First-principles data

| Compound | Symmetry | System | Functional | Result |
|---|---|---|---|---|
| Al5Cu2NiRh2 | Cm | - | HSE06 hybrid DFT | density of states within about 0.2 eV of the Fermi energy 0.319 states/eV per atom |
| Co2Ge3Hf3W | Amm2 | - | DFT (PBEsol) | density of states within about 0.2 eV of the Fermi energy 0.536 states/eV per atom |
| InPd5Sc4 | P4/mmm | - | LDA (VWN) | density of states within about 0.2 eV of the Fermi energy 0.647 states/eV per atom |
| AuBiIn2Sn | P3m1 | +3% biaxial strain in (0001), no Poisson relaxation | r2SCAN meta-GGA | density of states within about 0.2 eV of the Fermi energy 0.467 states/eV per atom; energy difference ΔE with respect to the unstrained lattice 15.85 meV per atom; mean in-plane stress σ∥ (positive = tensile) 2.798 GPa |